{"compound": "the Mo vacancy on Mo/Si-terminated C11b MoSi2(110)", "system": "ideal cut", "method": "r2SCAN + transition-state theory with r2SCAN vibrations", "remark": "this method missed its lab check on pure metals' adatoms; a lower path may exist; uses lower magnetic states in which it wasn't relaxed; this ideal face wouldn't be stable in equilibrium", "log₁₀(D∥ / cm² s⁻¹) of the defect at 300 °C, parallel to [-110]": -21.8}